Simulation summary

W4GaGe (P4/mmm); MACE-MPA-0 (machine-learned potential); formation energy 0.15 eV per atom
Al3 Cu1 Rh2 W2 (P4mm); PET-MAD-S 1.6 (machine-learned potential) (remark: without LO-TO splitting); highest zone-center phonon 379 cm⁻¹
lithium antimonide (Fm-3m), (001)-plane biaxial strain: +3%, cell clamped out of plane; r2SCAN+D3(BJ); calculated band gap 0.99 eV; vs experiment: unstrained Li3Sb (β, Fm-3m): band gap = 1.25 eV
Al2 Cu1 I1 Se3 (Cm), at 8 GPa; r2SCAN; lowest optical phonon at the zone centre (negative if imaginary) 37.94 cm⁻¹; mean electronic relative permittivity 6.257; long-wavelength refractive index (mean over directions) 2.501